Simulation summary

With DFT (r2SCAN), we obtain for tetragonal ordered LaNi$_{2}$As$_{0.5}$P$_{1.5}$ in P$\bar{4}$m2 a states at the Fermi level per eV per atom of its element (La 5d) of 0.27, a states at the Fermi level per eV per atom of its element (La 4f) of 0.065, a states at the Fermi level per eV per atom of its element (Ni 3d) of 0.49, a states at the Fermi level per eV per atom of its element (As 4s) of 0.024, a states at the Fermi level per eV per atom of its element (As 4p) of 0.18 and a states at the Fermi level per eV per atom of its element (P 3p) of 0.25.